- bare (0001) face of beta-Si3N4, C atom (in C4H11NSi; bonded to 3 H and N; C-N 1.50 Å) of reacted SiMe3(NMe2) (split into C4H11NSi (on N and Si), H (on N) and CH3 (on Si)), coverage 0.67 × 10¹⁴ cm⁻²: r2SCAN ΔSCF on r2SCAN+rVV10 geometries (remark: its lab check passed, but had no case like this; the surface is metastable, as it has a lower form; other products may be lower) C 1s core-level binding energy (CLBE, from the surface's pre-adsorption vacuum level, aligned to one measured peak) 292.58 eV
- OH-terminated α-cristobalite SiO2(101) bearing 4.9 single Si–OH groups per square nanometer, C atom (in C12H15HfS; bonded to 3 H and C; one of 2 alike) of the adsorbed product of the step O-Hf(MeCp)2(OMe)* + H2S → O-Hf(MeCp)2(SH)* + MeOH (earlier: Hf(MeCp)2Me(OMe) binds at O-H and loses Me as CH4), coverage 0.61 × 10¹⁴ cm⁻²: PBEsol ΔSCF on r2SCAN+rVV10 geometries (remark: its lab check passed, but had no case like this; the product may have lower forms) C 1s core-level binding energy (CLBE, from the surface's pre-adsorption vacuum level, aligned to one measured peak) 290.27 eV
- amorphous Al2O3 surface with F at an areal density of 7.2 atoms/nm², C atom (bonded to H, N and C; one of 2 alike) of intact adsorbed pyridine, coverage 0.90 × 10¹⁴ cm⁻²: r2SCAN ΔSCF on r2SCAN+rVV10 geometries (remark: its lab check passed, but had no case like this; one small patch, and a learned potential made the glass; the surface is metastable, as it has a lower form) C 1s core-level binding energy (CLBE, from the surface's pre-adsorption vacuum level, aligned to one measured peak) 292.69 eV
- gaseous tetrakis(ethylmethylamido)hafnium (Hf(NEtMe)4), C atom (bonded to 3 H and N; one of 4 alike), isolated molecular species: PBEsol ΔSCF on r2SCAN+rVV10 geometries (remark: its lab check passed, but lacked some of these elements) C 1s binding energy (referenced to the vacuum level, calibrated to one measured line) 290.71 eV, E_B(C 1s) − E_B(C 1s of C bonded to 4 H in gas-phase CH4) -0.13 eV